Computed values

Compound; Symmetry; Case; Method; Remark; Result; measured
K3NaS2O8; P-3m1; -; DFT (PBEsol); -; "average high-frequency dielectric constant 2.371; directionally averaged long-wavelength refractive index 1.540; birefringence (n_e − n_o) 0.014"; refractive index 1.493 (glaserite, at 589 nm, in the basal plane), size of the birefringence 0.006 (glaserite)
(100)-oriented FeTeS surface; Pmn2_1; d_slab = 9.0 Å; AM05; doubtful; calculated E_gap 0.00 eV; -
InBP2; R3m; Zn substituting for In (ZnIn), with 25% zinc; DFT (PBE); -; "a-axis lattice constant 3.581 Å; cell parameter along the c axis 18.91 Å; mean distance between the dopant and its 4 nearest neighbours 2.338 Å; atomic volume change ΔΩ/Ω_0 -5.526 %"; -
ordered Ga0.25Sc0.75N; Pm; -; DFT (PBE); -; volume 13.0 Å³/atom; -
Zr2AlN; P63/mmc; neutral Al vacancy, 32-atom cell, from the pure elements; DFT (PBE); -; defect formation energy 2.94 eV; -
ordered GaSe0.75S0.25; P3m1; neutral Ga antisite on the S site (GaS), 32-atom simulation cell, -2.4% equibiaxial strain parallel to (0001); PBE+D3(BJ); doubtful: the moment doesn't fit the electron count, so bands are partly filled on this k-mesh; "net spin magnetization integrated over the cell 0.776 μB; maximum spin magnetic moment on a single atom 0.143 μB"; -
YAlGaN3; Cc; -; DFT (PBEsol); -; enthalpy of formation -1.23 eV per atom; -
PbSnSe2; Pmm2; -; hybrid DFT (HSE06); -; calculated E_gap 0.00 eV; -
(11-20)-oriented RbO3Br surface; R3m; d_slab = 12.3 Å; r2SCAN+D3(BJ)-ATM; -; calculated E_gap 4.55 eV; -
ordered NaTa0.5Nb0.5O3; R3; -; HSE06@PBE; -; calculated E_gap 4.70 eV; -
ordered AlP0.2As0.4Sb0.4; Cm; neutral Sb antisite on the Al site (SbAl) (next to 3 As and 1 Sb), 30-atom supercell, elemental reference states; PET-OMAD-S (machine-learned potential); -; defect formation energy 1.88 eV; -
tetragonal WSi2; I4/mmm; Hf substituting for W, 1 in 9; DFT (PBE); -; substitution energy 0.21 eV; -
(11-20)-oriented AgSnTeSe surface; R3m; d_slab = 6.3 Å; WC; -; E_vac − E_F 4.63 eV; -
(100)-oriented YScPb surface; I4/mmm; d_slab = 4.5 Å; rev-vdW-DF2; -; E_vac − E_F 3.41 eV; -
Mg2Pr; Fd-3m; Ca substituting for Pr, 12.5% Ca; DFT (PBE); -; "D(E) averaged from about 0.4 eV below to about 0.4 eV above E_F 2.175 states/eV per atom; spin polarization P close to the Fermi level 60.78 %; net spin magnetization integrated over the cell 17.68 μB; maximum spin magnetic moment on a single atom 2.401 μB"; -
GeBi2I2; R-3m; nanosheet, 1 layer thick; PBE+D3(BJ); -; enthalpy of formation -0.27 eV per atom; -